Calculated properties

When the (11-20) surface of RbCrVCl6 (space group P312) (12.4 Å film) is calculated with r2SCAN meta-GGA, the conduction band minimum below the vacuum level is 5.15 eV.
When a 2D sheet of Pt4S3Se5 (space group Cm, No. 8) (1L) is calculated with mTASK (remark: doubtful), the conduction band minimum below the vacuum level is 3.61 eV.
We ran HISS on S substituting for F in a sheet of AcFBrI (1 in 9) (remark: doubtful) and found that its conduction band minimum below the vacuum level is 5.45 eV.
We ran vdW-DF-cx on a (11-20)-oriented intermetallic LiBaBi surface (space group P6_3/mmc, No. 194) (12.4 Å slab) and found that its conduction band minimum below the vacuum level is 2.60 eV.
When a 2D sheet of SnGeSSe (space group P2_1/m, No. 11) (1L) is calculated with r2SCAN+rVV10, the conduction band minimum below the vacuum level is 3.77 eV.
We ran r2SCAN+D3(BJ) on a 2D sheet of Na2PdCl6 (disodium hexachloropalladate) (space group R-3, No. 148) (1L) and found that its conduction band minimum below the vacuum level is 6.10 eV.
We ran GGA-PBEsol on a (10-10)-oriented Ga6SbAs5 surface (space group P31m, No. 157) (18.2 Å slab) and found that its conduction band minimum below the vacuum level is 4.08 eV.
We ran sX-LDA on a thin (100)-oriented layer of cadmium zinc sulfide Cd3Zn2S5 (slab thickness ca. 8 Å, Miller indices {110} referred to the underlying cubic lattice) and found that its conduction band minimum below the vacuum level is 4.10 eV.
We ran r2SCAN+D3(BJ)+SOC on the (100) surface of perovskite SrHfS3 (space group Pnma) (10.6 Å film) and found that its conduction band minimum below the vacuum level is 4.36 eV.
When a (11-20)-oriented YSiO surface (space group R-3m, No. 166) (3.8 Å slab) is calculated with r2SCAN meta-GGA, the conduction band minimum below the vacuum level is 3.23 eV.
We ran r2SCAN+D3(BJ) on a 2D sheet of hafnium titanium sulfide Hf3Ti2S10 and found that its conduction band minimum below the vacuum level is 5.67 eV.
When the (010) surface of Cs2Se (dicesium selenide) (space group Fdd2, No. 43) (9.6 Å slab) is calculated with r2SCAN meta-GGA, the conduction band minimum below the vacuum level is 0.63 eV.